Computed values

aqueous half-reaction [CuF2(H2O)4] + e⁻ ⇌ [CuF2]⁻ + 4 H2O by PBE0-D3(BJ)/SMD//B3LYP-D4 with no outer waters and a literature proton hydration energy (remark: the same calculation in ωB97M-V/SMD missed its lab check; the method's mean absolute error on like measurements is 0.38 V) => E⁰ vs. standard hydrogen electrode 0.26 V
aqueous half-reaction [MoCl(OH)3(H2O)2] + H⁺ + e⁻ ⇌ [MoCl(OH)2(H2O)3] by r2SCAN-D4/SMD//B3LYP-D4 with 12 explicit outer waters (remark: the method's mean absolute error on like measurements is 0.30 V) => E⁰ vs. standard hydrogen electrode -0.33 V